Crystal & Symmetry & Method & E$_{form}$ [eV/atom] \\
\hline
C$_2$HfNi & #129 & rev-vdW-DF2 & -0.3 \\